4H-CSi, Pd_Si, 4H polytype, charge -2, spin 1, on the hexagonal site of Si, about C3v symmetry, nucleus: C with 3 Si at 1.80 Å and 1 Pd at 2.14 Å, 2.14 Å from the atom with the most spin by HSE06 hybrid DFT (remark: the ground state is unsure) => isotropic ¹³C hyperfine coupling constant -3.98 MHz, anisotropic ¹³C HFC A_aniso (A∥ = A_iso + 2A_aniso) -0.44 MHz, N↑ − N↓ in the atom's Voronoi cell 0.030 electrons, l = 0 projected spin population in the atom's PAW sphere -0.001 electrons, p-orbital spin population in the atom's PAW sphere 0.006 electrons
C (Fd3̄m), Be_C, charge -1, spin 1/2, about C3v symmetry, nucleus: C with 3 C at 1.50 Å and 1 Be at 1.79 Å, with the most spin by PBEsol on HSE06 geometries => isotropic ¹³C hyperfine coupling constant 76.6 MHz, anisotropic ¹³C HFC A_aniso (A∥ = A_iso + 2A_aniso) 40.0 MHz, N↑ − N↓ in the atom's Voronoi cell 0.332 electrons